Task: estimate the PET-MAD (a learned potential, unrelaxed) result for an atom of arsenic inserted among 2 Ti and 6 Si neighbours in a void of the amorphous Ti0.33Si0.67 contact film on Si (sample no. 1, site no. 1).
Answer: segregation energy E_seg from the bulk 2.05 eV

Q: What does r2SCAN (VASP, relaxed, k points: 6) give for P for Si in plane 5 (site 1, with 4 Si as neighbours) at a contact of amorphous Ti0.50Si0.50 on Si, sample 14?
A: The segregation energy E_seg from the bulk is -0.509 eV, the shift in the Schottky barrier for electrons is -0.516 eV and the volume expansion caused by the dopant is -11.3 Å^3.

Q: What does kinetic Monte Carlo on the mean of r2SCAN and BEEF-vdW give for chemisorbed oxygen on W(110) dosed at 600 K with 300 L of O2?
A: The oxygen coverage is 1 ML.

Task: estimate the DFT-r2SCAN result for a Σ27(115) rhodium grain boundary with oxygen segregated to interstitial position 1 and chlorine to the spacious substitutional position.
Answer: ΔE_seg per defect -2.11 eV, GB energy -2.19 J/m2, grain boundary excess volume 1.56 Å and specific resistance γR 0.6701 fΩ m²

Q: What does LDA (Quantum ESPRESSO, on a learned potential's structure) give for the Ru (10-13) grain boundary (structure 2) with B at interstitial sites 1, 2 and 3?
A: The ΔE_seg per defect is -1.25 eV.

Task: estimate the PET-MAD (a learned potential) result for atomic oxygen on a +1.5% strained Ni(111) surface.
Answer: adsorption energy of oxygen at a coverage of 1/4 ML -3.66 eV, energy of adsorption of additional oxygen from 1/4 up to 1/2 monolayer coverage -2.76 eV, incremental adsorption energy of O from 1/2 to 1 ML coverage -1.07 eV and perpendicular O vibrational frequency at 1/4 ML 526 1/cm

Task: estimate the PET-MAD (a learned potential) result for a Σ11(113) grain boundary in Cu with a vacancy at the most open host site and substitutional S at the tightest site (2-fold supercell).
Answer: ΔE_seg per defect -0.327 eV, GB energy 0.749 J/m2 and grain boundary excess volume 1.14 Å

Q: What does PET-MAD (a learned potential) give for O hopping along Si³⁺-CH2(for O)-Si⁴⁺ at a thick Si(001)/SiO2 interface, model F (across 7: Si-O-Si 132°)?
A: The energy after the jump minus energy before is -0.158 eV and the activation energy for migration is 1.98 eV.

Task: estimate the r2SCAN (VASP, relaxed) result for Ga for Ge in the film (site 7, with 7 Ti and 1 Ge as neighbours) at a contact of amorphous Ti0.50Ge0.50 on Ge, sample 1.
Answer: segregation energy E_seg from the bulk 0.345 eV, shift in the Schottky barrier for electrons 0.0186 eV and volume expansion caused by the dopant 2.03 Å^3

Task: estimate the OrbMol (a learned potential, on PBE0 structures) result for the insertion of BF into H3Si-GeH3.
Answer: insertion TS energy relative to isolated reactants 95.11 kJ/mol, net energy change from reactants to products -134.96 kJ/mol and singlet–triplet gap of the inserting species 262.59 kJ/mol

Q: What does HSE06 + SOC give for a-Ti0.50(Si,Ge)0.50/Si0.5Ge0.5 interface model 4 with Sb_Ge in plane 4 (site 3, first shell of 1 Ge and 3 Si)?
A: The segregation energy E_seg from the bulk is -0.494 eV and the shift in the Schottky barrier for electrons is -0.519 eV.

Task: estimate the PET-MAD (a learned potential) result for a (10-15) grain boundary in ruthenium where C occupies void 3, O replaces the host atom at the spacious site and S replaces the one at the compressed site.
Answer: ΔE_seg per defect -1.21 eV, GB energy -0.0714 J/m2 and grain boundary excess volume 1.07 Å